Calculated properties

1. a-In-Ga-Zn-O (In:Ga:Zn = 2:1:1) containing an H_i defect, realization no. 2 of the 171-atom cell: HSE06 (relaxed in HSE06) (remark: a learned potential made the glass; the activation energy is too high, to judge by measurements) macroscopic migration barrier, highest saddle on the easiest long-range path minus deepest-site energy, q = +1 1.21 eV
2. a-In-Ga-Zn-O (In:Ga:Zn = 1:3:6) containing an H_i defect, realization no. 7 of the 154-atom cell: HSE06 (relaxed in HSE06) (remark: a learned potential made the glass; the activation energy is too high, to judge by measurements) macroscopic migration barrier, highest saddle on the easiest long-range path minus deepest-site energy, q = +1 1.20 eV